According to TASK, N on C's site with added H near the interface of SiO2 on 4H-SiC(11-20) (2.4 Å into the 4H-SiC from interface 1) (remark: one site in one model; a metastable level in HSE06; the passivant doesn't stay bonded at the defect; its depth differs with its charge; the same calculation in HSE06 missed its lab check) has a transition level above valence band of 4H-SiC (+2/+1) of 0.11 eV.